a-HfO₂/a-SiO₂ MIM structure (TiN(001) electrodes, added O dose of 1.7 × 10¹⁴ atoms/cm²), N atom (bonded to 5 Ti at 2.06 to 2.15 Å; 2.4 Å from the defect's centre; in the electrode's outer plane against the amorphous HfO2) at Al on Hf's site (2.4 Å into the amorphous HfO2 from the electrode's outer plane) in a stack
functional: r2SCAN ΔSCF
remark: atoms' shifts narrowly missed their lab check; one small model of the interface; includes a wider rearrangement of the stack
N 1s XPS peak position in binding energy (E_F = 0, calibrated to one measured peak): 396.73 eV
N 1s binding energy shift with respect to the average peak position within the electrode without the defect: -0.45 eV

amorphous Si3N4 with 4.3 NH2 and 4.3 NH per nm², MoCl5 adsorbed on a full inhibitor layer of acetylacetone (enol) (bound by Hacac + NH2* → C5H7O2* + NH3; 3.4 per nm²), less one molecule per cell,, 1.16 nm² cell
functional: r2SCAN+rVV10
remark: not checked against measurements; one patch of a glass that a learned potential made; the slab has a lower form
non-dissociative adsorption energy (negative if bound): -1.51 eV

an NbOI2-type monolayer of NbOCl2, at +4% strain along the metal-oxygen chain axis with the other axis held, relaxed from a polar start
functional: DFT (r2SCAN)
remark: not checked against measurements
lattice constant along the metal-oxygen chain axis: 4.036 Å
lattice constant along the halogen-bridged axis: 6.712 Å
vertical centre-to-centre distance between the highest and lowest atoms: 3.88 Å
metal dimerization (long minus short metal-metal distance across the halogen bridges): 0.831 Å
in-plane 2D polarization: 245 pC/m
metal-ion effective charge averaged over its polar off-centering: 8.4 e

V_O defect in amorphous InGaZnO₄ with a low density of 5.53 g/cm³, independent structural model 8 with 168 atoms
functional: HSE06 (relaxed in HSE06)
remark: a learned potential made the glass; not checked against measurements; the RPA puts such levels lower in energy
+2/0 transition level depth below the conduction band edge, from the global-minimum site of each charge state: 0.17 eV

non-crystalline In–Ga–Zn oxide with [In]:[Ga]:[Zn] = 2:1:3, H atom (neighbours Zn at 1.54 Å (which has 3 O), In at 2.20 Å (5 O); nearest O at 2.34 and 2.42 Å) at an O vacancy holding one H (charge -1; as H on metal; the missing O was bonded to 1 In, 2 Ga and 1 Zn; nearest metals Ga at 1.3 Å, In at 1.7 Å, Zn at 2.7 Å, Ga at 3.1 Å and Zn at 3.3 Å)
functional: HSE06 on r2SCAN geometries
remark: such values missed their lab check, which had only other elements; a learned potential made the glass; metals trap two of the electrons, and in HSE06 such forms are almost never as stable as charge +1
²H quadrupole coupling constant C_Q: 0.068 MHz
asymmetry parameter η of the electric field gradient tensor: 0.24

gas-phase dissociation InMe2(OiPr) → InMe(OiPr) + CH3
functional: CCSD(T)//ωB97X-D3(BJ)
remark: not checked against measurements
BDE at 0 K: 2.66 eV

the aqueous cleavage of the Si-N bond of Si(NH2)3-NHSi(NH2)3 (a cluster model of silicon nitride) by OH⁻, 3 further explicit waters, etchant at 1 mol/L, associative path
functional: r2SCAN-D4/SMD//B3LYP-D4
remark: this method missed its lab check; in ωB97M-V/SMD it lies below a neighboring minimum, so is no barrier from that side
ΔG(separated reactants → TS2) at 25 °C (H transfer): 27.8 kJ mol⁻¹

the reaction SiCl* + H* → HCl* + Si* on Co/Si-terminated CoSi(100) precovered with 16.2 Si per nm², 1.17 nm² cell
functional: r2SCAN+rVV10//rev-vdW-DF2
remark: the same calculation in rev-vdW-DF2 missed its lab check on clean surfaces' barriers; the surface itself rearranges; the layer rearranges into a lower form than its reference; an adsorbed state may be short-lived; the barrier may be far too high, as the path may not begin at the reactant's lowest pose; the layer is metastable; the slab's lower magnetic state isn't used
activation barrier with respect to the separately adsorbed reactants: 2.89 eV

GaP biaxially strained to match the underlying Si(001) substrate, model's 32 P atoms bonded to four Ga in the GaP in a stack
functional: PBEsol on HSE06 geometries
remark: atoms' shifts narrowly missed their lab check; one small model of the interface
average initial-state phosphorus 2p core-level binding energy shift with respect to the mean line position within the GaP: 0.00 eV
initial-state P 2p XPS shift (minimum, referenced to the average peak position inside the GaP): -0.01 eV
maximum P 2p BE shift in the initial-state approximation, referenced to the mean BE inside the GaP: 0.01 eV

amorphous Si₂N₂O with surface coverages of 1.7 nm⁻² for NH₂, 3.4 nm⁻² for OH and 3.4 nm⁻² for NH, reaction N-H* + Ge2H6 → N-GeH2(GeH3)* + H2, 1.18 nm² surface unit cell
functional: ωB97M-V//r2SCAN+rVV10
remark: not checked against measurements; its edge-sharing tetrahedra may be unusually reactive; one patch of a glass that a learned potential made; the slab has a lower form
ΔE_r for forming the adsorbed products from the non-interacting reactants: -0.05 eV
reaction energy from the separated reactants to the separated products: -0.05 eV

interstitial F in the stack W(110)/amorphous Al₂O₃/W(110), with 6.2 additional O/nm², at interface 1, 1.8 Å away from the last atomic plane of the electrode, 8.8×10¹³ cm⁻²
functional: hybrid DFT (HSE06)
remark: one site in one model
electrons donated by the defect to the electrode (Bader): -0.61
Bader partial charge of F: -0.83 e

SiI2 adsorbed on Si-terminated tetragonal MoSi2(112)
functional: RPBE//rev-vdW-DF2
remark: the same calculation in rev-vdW-DF2 missed its lab check; a pose with a barely broken bond is lower; some starts fell apart, so it may be short-lived
adsorption energy (negative values indicate binding): -1.47 eV
E_form (ref. HI(g), SiH₄(g), H₂(g)): -1.50 eV

diamond cubic elemental silicon, C-Pt pair (Cᵢ–Pt_{Si}), charge +1, spin 1/2, about Cs symmetry, nucleus: Pt with 5 Si at 2.40 to 2.68 Å, part of the defect, 3.6 Å from the atom with the most spin
functional: DD-PBE0 on HSE06 geometries
Voronoi spin population of the atom: 0.007 electrons

the reaction WOCl* → WCl* + O* on W(110)
functional: rev-vdW-DF2
remark: this method missed its lab check
energy barrier for the surface reaction from the adsorbed initial state: 1.02 eV

carbon [Fd3̄m, No. 227], under [100] uniaxial compressive stress
functional: DFT-PBEsol
true stress in compression at 12% strain: 127.8 GPa
true stress in compression at 14% strain: 148.0 GPa
true stress in compression at 16% strain: 165.4 GPa
true stress in compression at 18% strain: 179.0 GPa
true stress in compression at 20% strain: 190.2 GPa
true stress in compression at 22% strain: 199.1 GPa

isolated Mo atom on a suspended pristine 1H-WSe₂ monolayer
functional: HSE06+rVV10 on r2SCAN+rVV10 geometries
remark: not checked against measurements; assumes that the spin changes freely; a lower state that displaces an atom of the sheet isn't counted
penetration barrier through the sheet from the most stable site: 1.89 eV

gaseous InH(NH2), name: amidohydridoindium
functional: ωB97X-D3(BJ)
Hirshfeld atomic charge of In: 0.37 e
Hirshfeld (stockholder) charge of the terminal H directly attached to the central In: -0.14 e
q_Hirshfeld(NH2 ligand): -0.24 e
unpaired spin population on indium from Hirshfeld analysis: 0.76
Hirshfeld spin population on the terminal H atom bonded to the central In: 0.15
spin population of the amido fragment from Hirshfeld analysis: 0.08

a 2-atom Ti cluster on a free monolayer of MoS2, with one top S in 16 missing, lowest form found, unreacted with the surface
functional: r2SCAN+rVV10
remark: this method missed its lab check; rests on an intact structure that is metastable against reacting with the surface; the flat form isn't level
per-atom energy with the bulk metal as zero: 0.78 eV
mean adsorption energy per atom relative to free atoms (positive = exothermic): 4.09 eV

gaseous Rh(EtCp)⁻, anion of: (ethylcyclopentadienyl)rhodium
functional: ωB97M-V//ωB97X-D3(BJ)
multiplicity of the electronic ground state: 4

reaction Rh(hfac)(CO)2(g) + 5/4 N2H4(g) → Rh(s) + CF3CHO(g) + 2 HCN(g) + 3 CO(g) + 1/4 N2(g) + 3 HF(g), hfac: hexafluoroacetylacetonate
functional: r2SCAN+rVV10//rev-vdW-DF2
remark: this method missed its lab check, putting depositions too far uphill
E_elec(products) − E_elec(reactants): 4.08 eV
ΔG at 200 °C with each gas at 1 bar: -1.78 eV
ΔG at 300 °C with each gas at 1 bar: -2.87 eV
ΔG at 400 °C with each gas at 1 bar: -3.95 eV

gaseous LaO(OH)⁺, doublet, cation of: hydroxooxolanthanum
functional: ωB97X-D3(BJ)
zero-point vibrational energy (ZPVE): 0.380 eV

m-hafnium dioxide, N-F pair (N_{O}–F_{O}), net charge -1, electron spin 1/2, host O sites with 4 bonds to Hf averaging 2.20 Å and 3 averaging 2.08 Å, symmetry close to C1
functional: DD-PBE0 on HSE06 geometries
total fluorine spin population: 0.01 electrons
total hafnium spin population: 0.63 electrons
total nitrogen spin population: 0.00 electrons
total oxygen spin population: 0.35 electrons

Nb at the bcc Mo Σ11 (113)[11̄0] symmetric tilt boundary, Mo-site substitution, d = 1.3 Å from the GB plane, GB area per solute 0.99 nm²
functional: DFT (r2SCAN)
remark: this method missed its lab check
E_seg relative to a substitutional site in bulk Mo (negative if bound): -0.01 eV

Co/Ag(111) (single adatom), unreacted with the surface
functional: r2SCAN+rVV10
remark: this method missed its lab check
E_bind vs. free atom (> 0 if bound): 2.61 eV

H-terminated Ge(110) (one H per surface Ge atom), etch step (*Ge)(*GeH)2GeF + HF(g) + H2O(g) → (*Ge)(*GeH)GeF2 + *GeH2 + H2O(g) (HF breaking the Ge-Ge chain bond, with H2O as the proton's relay), 1.36 nm² supercell
functional: transition-state theory on RPBE//r2SCAN+rVV10
remark: r2SCAN+rVV10 missed its lab check on barriers
log10 of the rate constant in s⁻¹ for reaction from the adsorbed state at 25 °C: -29.2
log10 of the rate constant in s⁻¹ for reaction from the adsorbed state at 250 °C: -11.6
log10 of the rate constant in s⁻¹ for reaction from the adsorbed state at 600 °C: -2.3

wurtzite ZnO [P63mc], interstitial Ta
functional: DFT (r2SCAN)
remark: this charge state isn't settled
minimum Ta–O interatomic distance in charge state +5: 1.95 Å

(101)-oriented alpha-cristobalite SiO₂ with a silanol number of 4.9 OH/nm2 (all single silanols), reaction O-SiH(NMe2)2* + NH2 → O-SiH(NMe2)(NMeCH2)* + NH3 (hydrogen abstraction by a radical; following O-H* + SiH(NMe2)3 → O-SiH(NMe2)2* + HNMe2; the grafted Si is bonded to one O of the surface), 1.63 nm² surface cell
functional: r2SCAN+rVV10
remark: not checked against measurements; depends by tenths of an eV on whether the radical is hydrogen-bonded; depends on whether the radical takes a hydrogen bond
transition-state energy above the adsorbed reactants: 0.16 eV
transition state energy E_TS referenced to the non-interacting reactants: -0.08 eV
reverse activation energy relative to the adsorbed products: 0.78 eV
overall barrier height including desorption, max(E_j − E_i) over all states i and later states j: 0.17 eV

tetragonal (P42/nmc) Hf₀.₅Zr₀.₅O₂:Y with Y at a cation-site fraction of 6.25% and compensating V_O at an O-site fraction of 1.56%, epitaxial constraint: polar phase (111), biaxial strain +1%, orientation of lowest energy for this phase, 1 SQS, Hf₁₅Zr₁₅Y₂O₆₃
functional: DFT (LDA)
remark: not checked against measurements; the tetragonal cell is distorted, and is tetragonal only on average
mean electronic dielectric constant: 5.29

amorphous indium zinc oxide with an atomic In:Zn ratio of 1:5, O atom (bonded to 1 In and 3 Zn; 2.39 Å from the defect) at interstitial H (charge +1; as a hydroxyl; nearest metals Zn at 2.3 Å, Zn at 2.4 Å, Zn at 2.4 Å, Zn at 2.5 Å and Zn at 2.9 Å)
functional: DFT (r2SCAN)
remark: not checked against measurements; a learned potential made the glass; includes a lasting rearrangement of the glass; without the cell's charged background, about 0.2 eV higher per unit of positive charge; with the core hole its sign may differ
initial-state chemical shift of the O 1s binding energy from its mean in the defect-free film: 0.10 eV
initial-state contribution to the O 1s binding energy shift, referenced to the same atom with no defect present: -0.09 eV

H-terminated Si(001)-(2×1) with one monolayer of Ge on top, bare only at the reaction site, reaction Cl* + H* → HCl(g) (recombinative desorption; both atoms leave one Ge atom) with both atoms from the first of two neighbouring top atoms that aren't dimerised (GeH-Cl and GeH-H), surface cell area 2.36 nm²
functional: transition-state theory on HSE06-D3(BJ)//r2SCAN+rVV10
remark: r2SCAN+rVV10 missed its lab check on barriers
log10 k (k in s⁻¹) at 400 °C: -0.4
log10 k (k in s⁻¹) at 600 °C: 2.9
log10 k (k in s⁻¹) at 800 °C: 5.0
log10 k (k in s⁻¹) at 1000 °C: 6.4

AlMe2Cl adsorbed on amorphous Al2O3 with 7.2 F per nm², coverage 0.90 × 10¹⁴ cm⁻², molecular state
functional: r2SCAN+rVV10
remark: not checked against measurements; one small patch, and a learned potential made the glass; counts from the monomer, though the vapour can be largely dimers; the surface is metastable, as it has a lower form; a bond of the surface opens
E_ads (negative for stable adsorption): -1.97 eV

LiRuGa₂ [Fm3̄m, No. 225], structure optimized with r2SCAN
functional: r2SCAN+SOC
average carrier speed at the Fermi level: 7.99 ×10⁵ m/s